Computed values

r2SCAN+rVV10 run on hydroxylated (-111)-oriented monoclinic HfO2 surface with 2.3 × 10¹⁴ terminal and 2.3 × 10¹⁴ bridging OH per cm², band of the bend of CH bonded to two C (mixed with the C-C stretch of CH bonded to two C; the 2nd highest in wavenumber of 9 such; one mode per cell) at the reacting site after the step OH* + aniline → NHPh* + H2O, cell covering 1.3 square nanometres (remark: the product may have lower forms) finished: weight of the assigned motion in the band = 55 %
r2SCAN+rVV10 run on adsorbate-free Ir(111), band of the bend of CH bonded to two C and Ir (mixed with the C-C stretch of CH bonded to two C and Ir; bend of CH bonded to two C and Pt; the 4th highest in wavenumber of 6 such; one mode per cell) at the reacting site after the step Pt(MeCp)Me3 → Pt(MeCp)Me2* + Me*, cell covering 1.0 square nanometres (remark: other bonds also changed, which the equation doesn't show; the product may have lower forms) finished: weight of the assigned motion in the band = 44 %
r2SCAN+rVV10 run on α-cristobalite SiO2(101) with a single-silanol density of 4.9 nm⁻², band of the rock of CH2 bonded to C and O (the highest in wavenumber of 3 such; one mode per cell) at the reacting site after the step O-HfCl3* + glycol → O-HfCl2(OCH2CH2OH)* + HCl (earlier: HfCl4 binds at O-H and loses Cl as HCl), cell covering 1.6 square nanometres (remark: the product may have lower forms) finished: weight of the assigned motion in the band = 77 %
r2SCAN+rVV10 run on bare Mo(110), band of the rock of CH3 bonded to N (mixed with the wag of CH2 bonded to two Mo and N; 2 modes per cell) at the reacting site after the step NMe2* → MeN=CH2* + H* (earlier: NMe2 is adsorbed alone), 1.1 nm² cell (remark: the product may have lower forms) finished: weight of the assigned motion in the band = 61 %
r2SCAN+rVV10 run on hydroxylated MgO(111), with 13.1 bridging OH per nm², band of the Mg-O stretch of OH bonded to three Mg (2 modes per cell) at the reacting site after the step O-H* + MoO2Cl2 → O-MoO2Cl* + HCl, 0.9 nm² cell (remark: the product may have lower forms; less sure, as it couples to atoms that were held) finished: weight of the assigned motion in the band = 73 %
r2SCAN+rVV10 run on β-Si3N4(0001) (NH2: 6.0 nm⁻², NH: 6.0 nm⁻²), band of the antisymmetric Mo-Cl stretch of Cl bonded to Mo (one mode per cell) at the reacting site after the step N-MoCl4* + NH3 → N-MoCl3(NH2)* + HCl (earlier: MoCl5 binds at N-H and loses Cl as HCl; one surface proton had also moved), cell covering 1.5 square nanometres (remark: the product may have lower forms; less sure, as it couples to atoms that were held) finished: weight of the assigned motion in the band = 73 %
r2SCAN+rVV10 run on H-terminated Si(100)-(2×1) (one H per dimer atom), band of the rock of CH3 bonded to Si (mixed with the antisymmetric Si-C stretch of CH3 bonded to Si; the 2nd highest in wavenumber of 3 such; 2 modes per cell) at the reacting site after the step Si-H* + SiMe3(NMe2) → Si-SiMe3* + HNMe2, cell covering 1.2 square nanometres (remark: the product may have lower forms) finished: weight of the assigned motion in the band = 55 %
r2SCAN+rVV10 run on H-terminated Ge(100)-(2×1) (one H per dimer atom), band of the rock of CH3 bonded to N (mixed with the antisymmetric N-C stretch of CH3 bonded to N; the 3rd highest in wavenumber of 3 such; one mode per cell) at the reacting site after the step Ge-H* + SiMe3(NMe2) → Ge-NMe2* + SiHMe3, cell covering 1.3 square nanometres (remark: the product may have lower forms) finished: weight of the assigned motion in the band = 65 %
r2SCAN+rVV10 run on otherwise H-covered 4H-SiC(11-20), band of the bend of SiH bonded to three C (mixed with the Si-C stretch of C bonded to four Si; the highest in wavenumber of 3 such; one mode per cell) at the reacting site after the step SiH4(g) → SiH3* + H* (at two bonded surface atoms (bare Si and bare C)), 1.1 nm² cell (remark: the product may have lower forms) finished: weight of the assigned motion in the band = 57 %
r2SCAN+rVV10 run on amorphous InGaZnO4 slab bearing 6.9 OH per square nanometer of surface, band of the bend of OH bonded to Ga and In (mixed with the Al-O stretch of O bonded to Al and two Zn; the 3rd highest in wavenumber of 3 such; one mode per cell) at the reacting site after the step O-H* + O-AlCl2* → (O)2AlCl* + HCl (earlier: AlCl3 monomer binds at O-H and loses Cl as HCl), cell covering 1.2 square nanometres (remark: one small patch, and a learned potential made the glass; other bonds also changed, which the equation doesn't show; the product may have lower forms) finished: weight of the assigned motion in the band = 30 %
r2SCAN+rVV10 run on OH-terminated monoclinic ZrO2(001) (7.5 bridging OH nm⁻²), band of the Hf-Cl stretch of Cl bonded to Hf (2 modes per cell) at the reacting site after the step O-H* + HfCl4 → O-HfCl3* + HCl, cell covering 1.1 square nanometres (remark: the product may have lower forms; less sure, as it couples to atoms that were held) finished: weight of the assigned motion in the band = 55 %
r2SCAN+rVV10 run on adsorbate-free Ru(0001), band of the bend of SiH bonded to three Ru (mixed with the antisymmetric stretch of H bonded to Ru and Si; the 2nd highest in wavenumber of 3 such; one mode per cell) at the reacting site before the step Cl* + SiH3* → SiH3Cl (earlier: SiH3Cl dissociates at its bond to Cl), cell covering 1.0 square nanometres finished: weight of the assigned motion in the band = 65 %
r2SCAN+rVV10 run on bare Au(111), band of the skeletal bend at N bonded to two Au and two C (mixed with the rock of CH3 bonded to N; the higher in wavenumber of 2 such; one mode per cell) at the reacting site after the step SiMe3(NMe2) → SiMe3* + NMe2*, 1.2 nm² cell (remark: the real surface's full reconstruction is left out; the product may have lower forms) finished: weight of the assigned motion in the band = 58 %
r2SCAN+rVV10 run on AlN(10-10) fully covered with Al–NH2 and N–H groups (one adsorbate per top-layer Al or N), band of the bend of NH bonded to Al and Hf (mixed with the Hf-N stretch of NH bonded to Al and Hf; the higher in wavenumber of 2 such; one mode per cell) at the reacting site after the step N-H* + HfCl4 → N-HfCl3* + HCl, cell covering 0.9 square nanometres (remark: noisy force constants; the product may have lower forms) finished: weight of the assigned motion in the band = 75 %
r2SCAN+rVV10 run on hydroxylated α-Al2O3(0001), with 15.3 bridging OH per nm², band of the bend of OH bonded to two Al (the 6th highest in wavenumber of 7 such; 3 modes per cell) at the reacting site before the step O-H* + (O)2MoF4* → (O)3MoF3* + HF (earlier: MoF6 binds at O-H and loses F as HF, then the grafted group loses F as HF to another O-H), 1.4 nm² cell (remark: less sure, as it couples to atoms that were held) finished: weight of the assigned motion in the band = 48 %
r2SCAN+rVV10 run on amorphous Ta2O5 slab bearing 4.7 OH per square nanometer of surface, band of the bend of OH bonded to Ta (the 3rd highest in wavenumber of 3 such; one mode per cell), cell covering 1.3 square nanometres (remark: one small patch, and a learned potential made the glass; less sure, as it couples to atoms that were held) finished: weight of the assigned motion in the band = 68 %